Computed values

- Ca2 Mg1 Np1 O6 (P2₁/c): r²SCAN+U heat of formation -3.2 eV/atom
- Br2 O11 Te4 Zr2 (P1̄): r²SCAN+rVV10 electron effective mass parallel to the layers 2.1 m_e, density-of-states mass of conduction electrons 3.6 m_e, effective density of states at the conduction band edge at 300 K 1.7e+20 per cm³, energy distance from the lowest conduction band to the next 0.07 eV, mh* 0.80 m_e, effective mass of holes within the layers 0.72 m_e
- Al1 Fe1 Sc1 (Amm2): r2SCAN meta-GGA g(EF) 0.40 per eV per atom
- La3YO (Pm-3m): r²SCAN+rVV10 C11 83.7 GPa, C12 40.4 GPa, C44 37.3 GPa
- Ga2 Ni5 Pt2 (C2/m): r2SCAN meta-GGA net magnetization 0.22 T, spin polarization ratio at the Fermi level -55 %
- EuC2 (C2/c): r2SCAN meta-GGA C46 32.2 GPa
- Sr7CaCo3Fe5O24 (Cm): r²SCAN+U mean Bader effective charge QB of Sr 1.63 e, mean Bader effective charge QB of Ca 1.65 e, mean Bader effective charge QB of Co 1.75 e, mean Bader effective charge QB of Fe 1.96 e, mean Bader effective charge QB of O -1.17 e
- Au1 Mn1 N1 Ni2 (P4/mmm): r2SCAN meta-GGA first-neighbor distance r(Ni–N) 1.92 angstrom, first-neighbor distance r(Mn–N) 1.96 angstrom, first-neighbor distance r(Mn–Au) 2.72 angstrom
- S2 Se1 Y4 Zn1 (P2/m): r2SCAN meta-GGA C11 130 GPa, C12 42.4 GPa, C13 55.0 GPa, C22 140 GPa, C23 60.4 GPa, C33 119 GPa
- Li2CeP2 (P-3m1): HSE06 hybrid DFT calculated smallest direct band-gap energy Eg,dir 1.80 eV, bandgap calculated with spin–orbit coupling (SOC) 1.38 eV
- Rh2 Sn1 Ta1 (I4/mmm): r2SCAN meta-GGA shear modulus μ 68.1 GPa, modulus of elasticity in tension 185 GPa, ν 0.36, ρ 13.1 g/cm³, B 222 GPa, elastic anisotropy index Aᵁ 0.43
- Pd5 Rh1 Te12 (C2/m): r²SCAN+rVV10 plasma frequency ωp 2.94 eV, rms electron group velocity at EF 4.54 ×10⁵ m/s, ρλ 29.6 ×10⁻¹⁶ Ω m², minimum unscreened plasma frequency 2.66 eV, largest principal value of ωp 3.19 eV, ρλ along the most favorable axis 26.8 ×10⁻¹⁶ Ω m²